PBEsol+U+D3(BJ) gives Li<sub>3</sub>Cu<sub>5</sub>O<sub>4</sub> in C2 a calculated minimum direct energy gap of 1.520 eV.